DFT results

Task: estimate the r2SCAN meta-GGA result for ZrTaAs2 in P-6m2.
Answer: density 9.145 g/cm3, average nearest-neighbor distance 2.635 angstrom, cell length a 3.789 angstrom, unit cell dimension c 12.33 angstrom and mean bond length between the Ta site and its 6 nearest neighbours 2.637 angstrom

Q: What does r2SCAN meta-GGA give for GaAl2N3 in I-4m2?
A: The lowest q = 0 optical phonon frequency ν_opt (minus sign if imaginary) is 214.7 cm^-1, the lattice thermal conductivity (κxx + κyy + κzz)/3 at room temperature is 133.1 W/m·K, the lattice thermal conductivity perpendicular to the c axis at room temperature is 156.0 W/m·K and the directionally averaged lattice thermal conductivity at room temperature without isotope scattering is 139.8 W/m·K.

Q: What does HSE06 hybrid DFT give for WPd3 in I4/mmm (+1% uniaxial strain along [110])?
A: The cell volume per atom is 14.7 Å³ per atom.

Task: estimate the PET-OMAD-S (machine-learned potential) result for the yttrium tin antimonide Y₃SnSb₄ in Pm-3m, No. 221.
Answer: Hill shear modulus 24.87 GPa, Young's modulus (Voigt–Reuss–Hill average) 65.17 GPa, maximum zone-centre phonon frequency ω_max of the modelled cell 165.2 cm^-1, νH 0.310, longitudinal wave velocity of the polycrystalline aggregate 3.811 km s⁻¹ and transverse elastic wave velocity in the polycrystal 1.999 km s⁻¹